Simulation summary

Formula	Case	Theory	Remark	Result
amorphous InGaZnO4 generated with a cooling rate of 3 K/ps	O atom (of a hydroxyl; neighbours Zn at 1.97 Å (which has 4 O), In at 2.12 Å (6 O); H at 0.971 Å; 0.97 Å from the defect) at interstitial H (charge +1; as a hydroxyl; nearest metals Zn at 2.4 Å, In at 2.7 Å, Zn at 2.9 Å, Ga at 3.0 Å and Zn at 3.0 Å)	LAK on r2SCAN geometries	such values missed their lab check; a learned potential made the glass; includes a lasting rearrangement of the glass; the sign means little, as η is near 1	¹⁷O quadrupolar coupling constant C_Q -6.47 MHz; quadrupolar asymmetry parameter η_Q 1
amorphous In-Ga oxide (In:Ga = 2:1)	O atom (bonded to 2 In and 2 Ga; 3.49 Å from the defect) at an O vacancy (charge +2; the missing O was bonded to 3 In and 1 Ga; nearest metals Ga at 2.1 Å, In at 2.4 Å, In at 2.6 Å, Ga at 3.2 Å and In at 3.3 Å)	LAK on r2SCAN geometries	such values missed their lab check; a learned potential made the glass	¹⁷O quadrupolar coupling constant C_Q 3.23 MHz